DFT results

| crystal | case | theory | remark | result |
|---|---|---|---|---|
| CH3-terminated α-cristobalite SiO2(101) (4.9 Si-CH3/nm²) | Al atom (bonded to 3 Cl, and to O of the surface) of intact adsorbed AlCl3, areal coverage of 0.61 per square nanometer | r2SCAN ΔSCF on r2SCAN+rVV10 geometries | not checked against measurements | Al 2p3/2 CLS relative to Al coordinated to 3 Cl in an isolated AlCl3 molecule -2.41 eV; initial-state component of the Al 2p3/2 binding energy shift with respect to Al coordinated by 3 Cl atoms in gaseous AlCl3 -1.50 eV; final-state relaxation contribution to the Al 2p3/2 chemical shift from aluminum bonded to 3 chlorine atoms in the free AlCl3 molecule -0.91 eV |
| Al2O3(0001) (α phase, clean surface) | surface Al atom (bonded to 3 O, and to C of the adsorbate; 0.3 Å above the adsorbate-free surface's top heavy atom) beside reacted AlMe2(OiPr) (split into C4H10AlO (on Al and O) and CH3 (on Al)), areal coverage of 0.73 per square nanometer | r2SCAN ΔSCF on r2SCAN+rVV10 geometries | its lab check passed, but had no case like this; other products may be lower | Al 2p3/2 relative binding energy (substrate line set to zero) 0.58 eV; Al 2p3/2 XPS shift due to initial-state effects, measured from the substrate's own peak 0.31 eV; screening component of the substrate-referenced aluminum 2p3/2 binding-energy shift 0.27 eV |
| AlN(0001) with 0.75 ML NH2 and 0.25 ML NH3 together capping every top Al atom | surface Al atom (bonded to 3 N, and to Cl of the adsorbate; 1.9 Å below the adsorbate-free surface's top heavy atom) beside reacted Si2Cl6 (split into Cl5H2NSi2 (with NH2 from the slab, with no bond to the surface) and Cl (on Al)), areal coverage of 1.00 per square nanometer | r2SCAN ΔSCF on r2SCAN+rVV10 geometries | its lab check passed, but had no case like this; the slab has an unscreened polarization field; the slab's own field lowers the top's lines by roughly 0.55 eV against the substrate's; other products may be lower | Al 2p3/2 relative binding energy (substrate line set to zero) 0.15 eV; Al 2p3/2 XPS shift due to initial-state effects, measured from the substrate's own peak 0.11 eV |
| bare, unpassivated (110) RuAl | surface Al atom (bonded to 6 Ru and 2 Al, and to O of the adsorbate; level with the adsorbate-free surface's top heavy atom; one of 3 alike) beside reacted O3 (split into 3 × O (on Al and Ru)), areal coverage of 1.00 per square nanometer | PBEsol ΔSCF on r2SCAN+rVV10 geometries | its lab check passed, but had no case like this; other products may be lower | Al 2p3/2 relative binding energy (substrate line set to zero) 0.31 eV |
| adsorbate-free Ru(0001) | Al atom (bonded to 3 C, and to 3 Ru of the surface) of intact adsorbed AlEt3, areal coverage of 0.99 per square nanometer | RPBE ΔSCF on r2SCAN+rVV10 geometries | not checked against measurements; partly dissociated, with a bond stretched by over 18% | core-level Al 2p3/2 binding-energy shift (relative to Al bonded to 3 C in gaseous AlEt3, after adding the adsorbate-free surface's work function) -1.25 eV |
| bare, unpassivated (110) NiAl | Al atom (bonded to 3 Cl, and to Ni of the surface) of intact adsorbed AlCl3, areal coverage of 1.08 per square nanometer | r2SCAN ΔSCF on r2SCAN+rVV10 geometries | not checked against measurements | Al 2p3/2 CLS relative to Al coordinated to 3 Cl in an isolated AlCl3 molecule, with the pre-adsorption surface work function added -3.87 eV; initial-state Al 2p3/2 CLS vs Al bonded to 3 Cl in AlCl3(g), after adding Φ of the adsorbate-free surface -1.00 eV; core-hole screening part of ΔE_B(Al 2p3/2) relative to Al coordinated by 3 Cl in AlCl3(g), with the adsorbate-free work function Φ added -2.87 eV |